r²SCAN with HSE06 band edges run on GaInZnO4 (R3m), substitutional arsenic impurity at the indium site (AsIn), in the growth that favours it most, with chemical potentials relative to the elements of -1.03 eV for As and -2.24 eV for In (remark: not checked against measurements) finished: formation energy E_f of the defect with charge +2 for a Fermi level at the top of the valence band = -3.08 eV, formation energy with the Fermi level at midgap = -0.05 eV